formula & functional & remark & formation energy when neutral (from fcc Pt and solid Se) [eV] \\
\hline
Pt substitutional at the Se site of freestanding single-layer 2H-WSe$_2$ & HSE & a hybrid suits the metal reservoir poorly; not checked against measurements & 2.63 \\